First-principles data

Ga<sub>2</sub>Mg<sub>2</sub>S<sub>3</sub>Te<sub>2</sub> in #164 | MACE-MPA-0+D3(BJ) (machine-learned potential) | B<sub>0</sub>: 39 GPa
Al<sub>6</sub>P<sub>2</sub>As<sub>3</sub>Sb in #115 | PET-OMAD-S+D3(BJ) (machine-learned potential) | B<sub>0</sub>: 74 GPa
Cu<sub>2</sub>LiSbS<sub>4</sub> in #121 | hybrid DFT (HSE06) | B<sub>0</sub>: 52 GPa
Sc2AlInO6 in P21/c | SevenNet-0+D3(BJ) (machine-learned potential) | B<sub>0</sub>: 176 GPa
Ga<sub>6</sub>AsSb<sub>5</sub> in #156 | PET-OMAD-S (machine-learned potential) | B<sub>0</sub>: 50 GPa
ZnAg<sub>2</sub>Cl<sub>4</sub> in #121 | HISS+SOC | B<sub>0</sub>: 14 GPa
Pb2Sn2S3Se in Pm | DFT (PBEsol) | B<sub>0</sub>: 55 GPa
SrZn3In in I4mm | DFT (PBEsol) | B<sub>0</sub>: 54 GPa
AuNi<sub>2</sub>La<sub>3</sub> in #123 | BEEF-vdW | B<sub>0</sub>: 62 GPa
YZn5Sb in P4/mmm | hybrid DFT (HSE06) | B<sub>0</sub>: 57 GPa
Cs2CdSnI6 in Fm-3m | PET-OMat-S (machine-learned potential) | B<sub>0</sub>: 16 GPa
Cd<sub>4</sub>STe<sub>3</sub> in #25 | DFT (PBEsol) | B<sub>0</sub>: 45 GPa
Ti3Ir2Ga3 in P-62m | DFT (PBEsol) | B<sub>0</sub>: 164 GPa
Ga<sub>5</sub>SbAs<sub>4</sub> in #119 | DFT (PBEsol) | B<sub>0</sub>: 65 GPa
In<sub>3</sub>ZnCa<sub>2</sub> in #8 | DFT (PBEsol) | B<sub>0</sub>: 47 GPa
BiZn<sub>2</sub>SbO<sub>6</sub> in #148 | HISS | B<sub>0</sub>: 163 GPa